Simulation summary

Q: What does HSE give for interstitial iron diffusion in monoclinic HfO₂ in No. 14 (3+ charge state, unpaired electrons: 3) (remark: If the spin changes on the way, to 5 unpaired electrons, the barrier in r2SCAN could be as low as 3.09 eV; If the spin changes on the way, to 5 unpaired electrons, the barrier in HSE06 could be as low as 2.86 eV)?
A: The three-dimensional migration energy is 3.34 eV.

Q: What does HSE give for the (001) surface plane of n = 3 Ruddlesden-Popper Ca₄Ti₃O₁₀ (outermost layer O, subsurface Ca, from the bulk band edges)?
A: The ionization energy is 5.24 eV.

Q: What does r²SCAN+rVV10 with HSE06 band edges give for a potassium-on-barium substitution (K_Ba) in Ba₄TiSb₄ in No. 137 (under the most favorable growth conditions for the defect)?
A: The formation energy E_f of the defect with charge +1 for a Fermi level at the top of the valence band is 1.10 eV, the formation energy E_f of the defect with charge 0 for a Fermi level at the top of the valence band is 0.78 eV and the formation energy E_f of the defect with charge -1 for a Fermi level at the top of the valence band is 0.90 eV.

Task: estimate the r²SCAN result for the (010) surface plane of Zr₃Cr₂Ga₆ in No. 59 (outermost layer Ga, subsurface Zr).
Answer: workfunction 4.33 eV